Relaxed structures from a DFT study of SiH3SiHSiH3 adsorbed on Si-terminated TaSi2(10-12) precovered with 7.9 CH3 per nm²

They can include metastable forms and reference structures, such as a clean host or a free molecule. Learned potentials proposed many of the starting structures, and made any amorphous part.

A slab (C12H43Si63Ta27), relaxed in rev-vdW-DF2 with the first 45 atoms held:
145
Lattice="14.3049 0 0 -4.6427 10.6756 0 0 0 25" pbc="T T F"
Si 10.787 1.638 6
Si 6.519 2.264 6.038
Si -0.298 5.197 6
Si 9.74 5.822 6.038
Si 2.923 8.755 6
Si -1.344 9.381 6.038
Si 13.721 0.529 6.488
Si 2.636 4.087 6.488
Si 5.857 7.646 6.488
Ta 8.317 0.564 6.88
Si 4.068 1.101 6.86
Ta 11.538 4.123 6.88
Si 7.289 4.66 6.86
Ta 0.454 7.681 6.88
Si 10.509 8.218 6.86
Ta 0.257 3.004 7.31
Ta 3.478 6.563 7.31
Ta 6.698 10.121 7.31
Ta 1.67 0.107 7.74
Ta 4.891 3.665 7.74
Ta 8.112 7.224 7.74
Si 9.069 3.049 7.759
Si -2.015 6.607 7.759
Si 1.205 10.166 7.759
Si 12.182 1.921 8.132
Si 1.098 5.48 8.132
Si 4.319 9.038 8.132
Si 6.761 2.045 8.581
Si 2.493 2.671 8.62
Si 9.981 5.604 8.581
Si 5.714 6.229 8.62
Si -1.103 9.162 8.581
Si 8.935 9.788 8.62
Si 9.695 0.936 9.069
Si -1.389 4.494 9.069
Si 1.831 8.053 9.069
Si 0.042 1.508 9.442
Si 3.263 5.067 9.442
Si 6.483 8.625 9.442
Ta 4.291 0.971 9.461
Ta 7.512 4.53 9.461
Ta 10.733 8.088 9.461
Ta 10.536 3.411 9.891
Ta -0.548 6.97 9.891
Ta 2.672 10.528 9.891
Ta 11.958 0.511 10.291
Si 5.068 3.488 10.334
Ta 0.877 4.075 10.279
Si 8.261 7.005 10.33
Ta 4.102 7.621 10.333
Si -2.791 10.564 10.311
Si 11.41 5.88 10.649
Si 8.18 2.347 10.658
Si 0.317 9.436 10.667
Si 12.777 3.096 11.245
Si 1.681 6.665 11.174
Si 9.126 9.55 11.214
Si 2.7 2.432 11.262
Si 4.917 10.206 11.256
Si 5.905 6.006 11.413
Si 5.627 1.395 11.732
Si -2.208 8.461 11.714
Si 8.804 4.96 11.845
Ta 0.27 1.389 11.947
Ta 3.433 4.992 11.97
Ta 6.727 8.541 11.978
Si 10.362 1.963 12.096
Si 2.542 8.987 12.108
Si -0.694 5.484 12.218
Ta 3.35 0.14 12.422
Ta 9.823 7.325 12.358
Ta 6.537 3.715 12.519
Ta 7.917 0.956 12.728
Ta 11.131 4.53 12.728
Si 1.055 3.854 12.835
Ta 0.049 8.059 12.824
Si 12.161 0.596 12.915
Si 4.369 7.453 13.054
Si -3.678 9.886 13.101
Si 4.069 2.821 13.283
Si 7.484 6.471 13.375
Si 1.161 10.361 13.517
Si 8.972 3.189 13.643
Si -2.16 6.73 13.737
Si 1.634 5.993 13.77
H 3.806 9.917 14.235
Si -0.358 2.001 14.297
H 11.736 3.159 14.326
H 1.118 7.589 14.255
Si 6.314 9.746 14.302
H 3.216 0.203 14.357
H 9.262 0.906 14.449
H 9.593 7.813 14.417
C 9.844 8.921 14.531
H 8.876 9.392 14.717
C 4.604 10.5 14.736
C 6.278 3.689 14.809
C 12.675 3.271 14.928
H -1.214 4.282 14.87
Si -0.952 9.391 14.863
C 4.237 7.38 14.977
H 2.405 2.422 15.072
C 3.482 2.624 15.09
H 5.454 4.353 15.113
H 6.043 2.68 15.188
H 4.288 6.318 15.262
C 7.539 6.4 15.285
H 3.272 7.781 15.317
H 7.148 4.018 15.378
H -3.847 8.937 15.441
C 9.366 3.124 15.536
H 5.038 7.913 15.502
H 3.977 1.794 15.61
C 1.506 5.604 15.647
H 8.313 5.7 15.627
C -2.326 6.442 15.647
H 7.813 7.401 15.637
H 10.204 2.427 15.677
H 3.667 3.542 15.662
H 1.164 0.653 15.847
H 6.588 6.12 15.752
H -2.082 9.255 15.849
H 4.361 10.505 15.81
C 0.307 1.332 15.946
H 2.161 4.777 15.943
H 0.47 5.314 15.879
H 11.449 5.504 15.868
Si 1.005 10.183 15.882
H 12.361 3.09 15.968
H 9.665 4.094 15.959
H 8.51 2.743 16.109
H -1.342 6.421 16.14
H -2.905 7.254 16.106
C 6.933 9.717 16.133
H 1.745 6.489 16.256
H 1.876 9.017 16.262
H 7.952 9.383 16.353
H 11.462 0.071 16.514
H 13.797 0.804 16.467
H 0.602 2.18 16.586
H 6.245 9.087 16.719
Si 6.028 1.015 17.656
H 7.456 1.467 17.661
H 5.147 2.217 17.68
H 5.806 0.239 18.918

A slab (C12H43Si63Ta27), relaxed in rev-vdW-DF2 with the first 45 atoms held:
145
Lattice="14.3049 0 0 -4.6427 10.6756 0 0 0 25" pbc="T T F"
Si 10.787 1.638 6
Si 6.519 2.264 6.038
Si -0.298 5.197 6
Si 9.74 5.822 6.038
Si 2.923 8.755 6
Si -1.344 9.381 6.038
Si 13.721 0.529 6.488
Si 2.636 4.087 6.488
Si 5.857 7.646 6.488
Ta 8.317 0.564 6.88
Si 4.068 1.101 6.86
Ta 11.538 4.123 6.88
Si 7.289 4.66 6.86
Ta 0.454 7.681 6.88
Si 10.509 8.218 6.86
Ta 0.257 3.004 7.31
Ta 3.478 6.563 7.31
Ta 6.698 10.121 7.31
Ta 1.67 0.107 7.74
Ta 4.891 3.665 7.74
Ta 8.112 7.224 7.74
Si 9.069 3.049 7.759
Si -2.015 6.607 7.759
Si 1.205 10.166 7.759
Si 12.182 1.921 8.132
Si 1.098 5.48 8.132
Si 4.319 9.038 8.132
Si 6.761 2.045 8.581
Si 2.493 2.671 8.62
Si 9.981 5.604 8.581
Si 5.714 6.229 8.62
Si -1.103 9.162 8.581
Si 8.935 9.788 8.62
Si 9.695 0.936 9.069
Si -1.389 4.494 9.069
Si 1.831 8.053 9.069
Si 0.042 1.508 9.442
Si 3.263 5.067 9.442
Si 6.483 8.625 9.442
Ta 4.291 0.971 9.461
Ta 7.512 4.53 9.461
Ta 10.733 8.088 9.461
Ta 10.536 3.411 9.891
Ta -0.548 6.97 9.891
Ta 2.672 10.528 9.891
Ta 11.955 0.506 10.288
Si 5.068 3.494 10.335
Ta 0.876 4.069 10.286
Si 8.257 7.008 10.328
Si -2.781 10.569 10.312
Ta 4.112 7.63 10.351
Si 11.41 5.88 10.644
Si 8.181 2.345 10.657
Si 0.32 9.445 10.679
Si 1.676 6.656 11.143
Si 12.78 3.097 11.241
Si 9.127 9.563 11.216
Si 2.697 2.438 11.266
Si 4.914 10.2 11.258
Si 5.883 6.033 11.49
Si 5.634 1.395 11.725
Si -2.198 8.463 11.694
Si 8.798 4.968 11.844
Ta 0.281 1.401 11.941
Ta 3.424 4.976 11.964
Ta 6.739 8.55 11.974
Si 10.366 1.958 12.093
Si -0.712 5.478 12.214
Si 2.544 8.969 12.161
Ta 9.825 7.333 12.345
Ta 3.345 0.153 12.445
Ta 6.54 3.719 12.518
Ta 7.926 0.952 12.73
Ta 11.125 4.521 12.715
Ta 0.036 8.058 12.848
Si 12.195 0.632 12.907
Si 1.072 3.937 12.879
Si 4.155 7.325 13.132
Si -3.665 9.891 13.095
Si 4.072 2.811 13.284
Si 7.504 6.494 13.386
Si 1.173 10.376 13.505
Si 8.968 3.187 13.633
Si 1.717 6.174 13.726
Si -2.177 6.722 13.708
H 3.86 9.903 14.217
Si -0.253 2.137 14.288
H 11.773 3.177 14.313
Si 6.367 9.783 14.306
H 3.156 0.305 14.352
H 9.634 7.828 14.427
H 9.278 0.907 14.451
C 9.878 8.935 14.538
H 0.221 8.01 14.691
H 8.911 9.404 14.734
C 4.639 10.5 14.731
C 6.287 3.721 14.802
Si -0.886 9.499 14.837
C 12.691 3.293 14.946
H -1.255 4.326 14.981
C 4.39 7.382 15.048
H 2.396 2.559 15.075
C 3.481 2.709 15.097
H 5.476 4.403 15.099
H 6.034 2.72 15.189
C 7.618 6.404 15.295
H 7.164 4.04 15.367
H 4.361 6.337 15.391
H 5.334 7.818 15.383
H -3.802 8.962 15.44
C 9.388 3.143 15.521
H 3.555 7.918 15.52
H 3.695 3.641 15.635
H 8.436 5.734 15.595
C 1.649 5.839 15.617
C -2.303 6.471 15.627
H 3.93 1.877 15.654
H 10.206 2.42 15.658
H 7.862 7.412 15.652
H 1.275 0.775 15.82
H 0.666 5.398 15.845
H 6.702 6.075 15.796
H -1.979 9.172 15.807
H 4.388 10.492 15.803
C 0.406 1.436 15.928
H 9.726 4.106 15.929
H 11.449 5.55 15.866
Si 1.046 10.33 15.882
H 12.354 3.015 15.958
H 2.422 5.143 15.965
H 8.53 2.796 16.112
H -1.307 6.422 16.093
H -2.846 7.3 16.095
C 6.984 9.778 16.139
H 1.732 6.783 16.176
H 1.895 9.156 16.29
H 13.889 0.865 16.392
H 7.997 9.434 16.369
H 11.527 0.139 16.504
H 0.664 2.253 16.621
H 6.283 9.168 16.731
Si 6.054 1.18 17.636
H 7.483 1.624 17.659
H 5.174 2.381 17.654
H 5.815 0.394 18.889

A slab (C12H43Si63Ta27), relaxed in rev-vdW-DF2 with the first 45 atoms held:
145
Lattice="14.3049 0 0 -4.6427 10.6756 0 0 0 25" pbc="T T F"
Si 10.787 1.638 6
Si 6.519 2.264 6.038
Si -0.298 5.197 6
Si 9.74 5.822 6.038
Si 2.923 8.755 6
Si -1.344 9.381 6.038
Si 13.721 0.529 6.488
Si 2.636 4.087 6.488
Si 5.857 7.646 6.488
Ta 8.317 0.564 6.88
Si 4.068 1.101 6.86
Ta 11.538 4.123 6.88
Si 7.289 4.66 6.86
Ta 0.454 7.681 6.88
Si 10.509 8.218 6.86
Ta 0.257 3.004 7.31
Ta 3.478 6.563 7.31
Ta 6.698 10.121 7.31
Ta 1.67 0.107 7.74
Ta 4.891 3.665 7.74
Ta 8.112 7.224 7.74
Si 9.069 3.049 7.759
Si -2.015 6.607 7.759
Si 1.205 10.166 7.759
Si 12.182 1.921 8.132
Si 1.098 5.48 8.132
Si 4.319 9.038 8.132
Si 6.761 2.045 8.581
Si 2.493 2.671 8.62
Si 9.981 5.604 8.581
Si 5.714 6.229 8.62
Si -1.103 9.162 8.581
Si 8.935 9.788 8.62
Si 9.695 0.936 9.069
Si -1.389 4.494 9.069
Si 1.831 8.053 9.069
Si 0.042 1.508 9.442
Si 3.263 5.067 9.442
Si 6.483 8.625 9.442
Ta 4.291 0.971 9.461
Ta 7.512 4.53 9.461
Ta 10.733 8.088 9.461
Ta 10.536 3.411 9.891
Ta -0.548 6.97 9.891
Ta 2.672 10.528 9.891
Ta 11.952 0.524 10.335
Si 5.061 3.474 10.323
Ta 0.874 4.076 10.287
Si 8.265 7.028 10.295
Ta 4.083 7.61 10.288
Si -2.808 10.574 10.306
Si 8.186 2.325 10.706
Si 11.403 5.881 10.667
Si 0.323 9.417 10.65
Si 2.709 2.455 11.199
Si 1.706 6.677 11.168
Si 4.908 10.257 11.187
Si 12.759 3.074 11.273
Si 5.939 6.027 11.268
Si 9.136 9.616 11.312
Si 5.702 1.408 11.705
Si 8.874 4.951 11.735
Si -2.197 8.525 11.813
Ta 6.731 8.591 11.943
Ta 0.293 1.418 11.962
Ta 3.466 4.974 12.037
Si -0.748 5.511 12.129
Si 10.418 1.935 12.194
Si 2.539 8.994 12.182
Ta 3.376 0.249 12.312
Ta 9.788 7.353 12.3
Ta 6.539 3.808 12.452
Si 1.161 3.871 12.839
Ta 11.135 4.504 12.797
Si 4.455 7.545 12.824
Ta 0.098 8.045 12.775
Ta 7.954 0.888 12.882
Si 12.12 0.314 13.116
Si 4.209 2.727 13.148
Si -3.644 9.96 13.226
Si 7.474 6.439 13.28
Si 8.853 3.241 13.515
Si 1.088 10.28 13.579
Si -2.222 6.804 13.683
Si 4.997 9.694 13.739
Si 1.306 6.003 13.766
H 3.864 5.2 14.117
H 11.897 2.951 14.177
C 4.233 6.269 14.233
Si -0.052 2.356 14.307
H 3.039 0.624 14.367
H -1.391 4.464 14.516
H 8.51 0.565 14.606
C 3.593 1.605 14.571
H 5.235 6.105 14.662
C 12.734 3.406 14.769
H 10.485 4.853 14.84
H 0.049 8.281 14.918
C 9.702 4.049 15.02
H 3.59 6.711 15.004
C -4.012 9.421 15.026
C 11.943 0.485 15.057
H 2.832 2.184 15.105
H 9.964 8.377 15.126
C 0.617 9.249 15.137
Si 6.223 3.586 15.178
C 7.646 6.863 15.153
H 7.676 7.96 15.199
H 11.001 0.992 15.318
H 4.4 1.361 15.274
H 9.501 10.052 15.444
Si 7.327 1.513 15.532
H 7.26 10.142 15.466
H 12.752 1.004 15.582
H 8.947 4.601 15.59
H 8.59 6.488 15.574
C -2.15 6.915 15.613
C 4.861 9.194 15.601
H -3.111 9.54 15.645
H 10.155 3.293 15.672
H 4.804 3.472 15.727
C 1.462 5.681 15.658
H 1.485 8.939 15.734
H 12.427 3.37 15.825
H 6.829 6.515 15.8
H 3.828 8.852 15.78
H -0.084 9.811 15.772
H 2.265 4.963 15.886
H 5.547 8.389 15.893
C 0.69 2.05 16.046
H 0.513 5.26 16.022
H -1.428 6.162 15.966
H -1.816 7.888 15.994
H 1.326 1.163 16.128
H 11.18 6.683 16.07
H 1.649 6.609 16.219
H 5.03 10.059 16.258
H 6.63 0.488 16.386
H 8.507 1.847 16.422
H 1.271 2.926 16.375
H -0.138 1.938 16.764
Si 6.746 4.509 17.308
H 8.149 4.933 17.626
H 5.857 5.665 17.676
H 6.405 3.391 18.25

A slab (C12H43Si63Ta27), relaxed in rev-vdW-DF2 with the first 45 atoms held:
145
Lattice="14.3049 0 0 -4.6427 10.6756 0 0 0 25" pbc="T T F"
Si 10.787 1.638 6
Si 6.519 2.264 6.038
Si -0.298 5.197 6
Si 9.74 5.822 6.038
Si 2.923 8.755 6
Si -1.344 9.381 6.038
Si 13.721 0.529 6.488
Si 2.636 4.087 6.488
Si 5.857 7.646 6.488
Ta 8.317 0.564 6.88
Si 4.068 1.101 6.86
Ta 11.538 4.123 6.88
Si 7.289 4.66 6.86
Ta 0.454 7.681 6.88
Si 10.509 8.218 6.86
Ta 0.257 3.004 7.31
Ta 3.478 6.563 7.31
Ta 6.698 10.121 7.31
Ta 1.67 0.107 7.74
Ta 4.891 3.665 7.74
Ta 8.112 7.224 7.74
Si 9.069 3.049 7.759
Si -2.015 6.607 7.759
Si 1.205 10.166 7.759
Si 12.182 1.921 8.132
Si 1.098 5.48 8.132
Si 4.319 9.038 8.132
Si 6.761 2.045 8.581
Si 2.493 2.671 8.62
Si 9.981 5.604 8.581
Si 5.714 6.229 8.62
Si -1.103 9.162 8.581
Si 8.935 9.788 8.62
Si 9.695 0.936 9.069
Si -1.389 4.494 9.069
Si 1.831 8.053 9.069
Si 0.042 1.508 9.442
Si 3.263 5.067 9.442
Si 6.483 8.625 9.442
Ta 4.291 0.971 9.461
Ta 7.512 4.53 9.461
Ta 10.733 8.088 9.461
Ta 10.536 3.411 9.891
Ta -0.548 6.97 9.891
Ta 2.672 10.528 9.891
Si 5.068 3.458 10.34
Ta 0.873 4.067 10.32
Si 8.274 6.98 10.302
Ta 4.078 7.618 10.295
Si -2.8 10.564 10.323
Ta 11.948 0.521 10.371
Si 8.131 2.318 10.657
Si 11.396 5.881 10.681
Si 0.278 9.452 10.685
Si 5.933 6.005 11.123
Si 12.81 3.152 11.174
Si 1.727 6.668 11.179
Si 4.974 10.197 11.186
Si 2.733 2.466 11.278
Si 9.087 9.575 11.251
Si -2.227 8.441 11.729
Si 5.63 1.427 11.8
Si 8.801 4.936 11.792
Ta 0.314 1.434 11.965
Si 10.26 1.91 11.998
Ta 3.51 4.997 11.993
Ta 6.706 8.399 11.965
Si 2.43 8.989 12.074
Si -0.72 5.46 12.232
Ta 9.755 7.341 12.351
Ta 3.321 0.16 12.459
Ta 6.453 3.842 12.575
Ta 7.935 0.843 12.729
Ta 11.102 4.375 12.705
Ta 0.025 8.034 12.841
Si 1.166 3.945 12.915
Si 12.302 1.44 13.04
Si -3.718 9.889 13.121
Si 4.491 9.027 13.223
Si 4.084 2.802 13.331
Si 8.831 3.118 13.507
Si 7.499 6.321 13.495
Si 4.979 6.501 13.589
Si 1.131 10.374 13.575
Si -2.238 6.607 13.739
Si 1.696 6.159 13.761
H 3.175 0.416 14.322
H 6.864 10.142 14.349
Si 0.216 2.172 14.442
H 9.622 7.842 14.432
C 11.757 0.506 14.629
C 9.76 8.961 14.564
H -0.02 8.057 14.709
H 8.589 0.408 14.822
H -1.463 4.031 14.806
H 10.723 4.477 14.794
H 8.758 9.353 14.754
Si -1.006 9.519 14.783
C 6.47 3.472 14.893
C 4.186 9.973 14.87
C 9.903 3.708 14.976
H 10.853 0.952 15.06
H 6.184 2.435 15.132
H 2.482 2.844 15.207
C 3.575 2.839 15.164
H 12.529 0.472 15.409
C -0.949 3.294 15.439
H 7.404 3.643 15.444
H 5.743 4.142 15.369
C 7.908 6.399 15.39
H 3.336 9.501 15.378
H 10.393 2.853 15.459
C 4.835 6.785 15.494
H 10.357 8.998 15.485
H 5.067 9.936 15.524
H 3.924 3.767 15.632
H 8.973 6.205 15.574
H 9.295 4.236 15.722
C 1.649 5.932 15.665
C -2.253 6.537 15.681
H 3.844 7.192 15.73
H 7.701 7.419 15.744
H -2.148 9.13 15.656
H 1.762 0.584 15.784
H 3.935 1.986 15.753
H 0.609 5.68 15.922
H 5.589 7.488 15.868
C 0.909 1.244 15.964
H 12.614 2.714 16.01
H 2.316 5.149 16.046
H -2.311 5.498 16.03
H 7.314 5.701 15.993
H 4.943 5.838 16.047
Si 0.861 10.29 15.952
H -1.359 6.99 16.132
H 11.17 7.06 16.08
H -0.338 3.844 16.174
H 1.877 6.885 16.163
H 0.078 0.632 16.355
H 1.589 9.06 16.427
H 1.176 1.96 16.756
H 7.532 1.562 17.429
Si 6.099 1.169 17.619
H 5.265 2.4 17.714
H 6.004 0.431 18.919

A slab (C12H36Si60Ta27), relaxed in rev-vdW-DF2 with the first 45 atoms held:
135
Lattice="14.3049 0 0 -4.6427 10.6756 0 0 0 25" pbc="T T F"
Si 10.787 1.638 6
Si 6.519 2.264 6.038
Si -0.298 5.197 6
Si 9.74 5.822 6.038
Si 2.923 8.755 6
Si -1.344 9.381 6.038
Si 13.721 0.529 6.488
Si 2.636 4.087 6.488
Si 5.857 7.646 6.488
Ta 8.317 0.564 6.88
Si 4.068 1.101 6.86
Ta 11.538 4.123 6.88
Si 7.289 4.66 6.86
Ta 0.454 7.681 6.88
Si 10.509 8.218 6.86
Ta 0.257 3.004 7.31
Ta 3.478 6.563 7.31
Ta 6.698 10.121 7.31
Ta 1.67 0.107 7.74
Ta 4.891 3.665 7.74
Ta 8.112 7.224 7.74
Si 9.069 3.049 7.759
Si -2.015 6.607 7.759
Si 1.205 10.166 7.759
Si 12.182 1.921 8.132
Si 1.098 5.48 8.132
Si 4.319 9.038 8.132
Si 6.761 2.045 8.581
Si 2.493 2.671 8.62
Si 9.981 5.604 8.581
Si 5.714 6.229 8.62
Si -1.103 9.162 8.581
Si 8.935 9.788 8.62
Si 9.695 0.936 9.069
Si -1.389 4.494 9.069
Si 1.831 8.053 9.069
Si 0.042 1.508 9.442
Si 3.263 5.067 9.442
Si 6.483 8.625 9.442
Ta 4.291 0.971 9.461
Ta 7.512 4.53 9.461
Ta 10.733 8.088 9.461
Ta 10.536 3.411 9.891
Ta -0.548 6.97 9.891
Ta 2.672 10.528 9.891
Ta 11.956 0.505 10.29
Si 5.081 3.478 10.334
Ta 0.866 4.069 10.281
Si 8.259 7.009 10.332
Si -2.802 10.568 10.3
Ta 4.107 7.644 10.356
Si 8.167 2.332 10.677
Si 11.405 5.877 10.653
Si 0.318 9.457 10.68
Si 1.687 6.662 11.133
Si 2.684 2.443 11.208
Si 12.762 3.087 11.249
Si 9.142 9.589 11.242
Si 4.905 10.208 11.277
Si 5.881 6.032 11.49
Si 5.62 1.36 11.749
Si -2.174 8.501 11.725
Ta 0.277 1.409 11.942
Si 8.802 4.965 11.873
Ta 3.415 4.964 11.964
Ta 6.749 8.56 11.974
Si 10.336 1.968 12.126
Si -0.696 5.458 12.133
Si 2.494 9.007 12.133
Ta 3.337 0.224 12.364
Ta 9.802 7.368 12.363
Ta 6.514 3.718 12.535
Ta 7.865 0.906 12.767
Ta 11.134 4.513 12.755
Ta 0.099 7.998 12.779
Si 12.19 0.629 12.906
Si 1.085 3.93 12.874
Si 4.139 7.329 13.104
Si -3.63 9.925 13.136
Si 4.105 2.777 13.157
Si 7.477 6.501 13.393
Si -2.196 6.778 13.505
Si 8.882 3.186 13.65
Si 1.075 10.328 13.606
Si 1.756 6.161 13.734
H 3.862 9.935 14.149
Si -0.296 2.286 14.255
H 11.646 3.07 14.302
Si 6.365 9.786 14.306
H 3 0.766 14.485
H 9.267 0.917 14.521
H 9.603 7.925 14.499
C 9.96 8.993 14.632
C 3.483 1.779 14.663
H -1.508 4.473 14.716
C 4.634 10.498 14.726
C 12.571 3.401 14.849
C 6.072 3.71 14.834
H -0.247 8.025 14.888
H 9.059 9.54 14.921
C -1.251 7.495 15.02
C 4.316 7.451 15.025
H 5.161 4.261 15.129
H 2.68 2.35 15.152
H 5.986 2.684 15.22
C 7.546 6.42 15.301
H 4.298 1.584 15.373
H 6.891 4.161 15.398
H 4.318 6.416 15.398
H 5.232 7.931 15.376
C 9.341 3.317 15.524
H 3.447 7.972 15.455
H -1.855 8.244 15.547
H -3.654 8.942 15.484
C 1.747 5.675 15.606
H 8.314 5.711 15.637
H -1.005 6.674 15.708
H 7.829 7.418 15.656
H 10.024 2.488 15.763
H 9.844 4.252 15.809
H 2.556 4.963 15.835
H 0.789 5.188 15.848
H 6.594 6.147 15.77
H 4.341 10.402 15.783
H 1.116 0.885 15.864
C 0.325 1.64 15.934
H 12.316 3.254 15.911
H 8.437 3.199 16.139
C 6.974 9.788 16.143
H 1.856 6.556 16.256
H 7.979 9.429 16.381
H 11.532 0.152 16.501
H 13.768 1.193 16.456
H 0.685 2.475 16.558
H 6.263 9.191 16.736
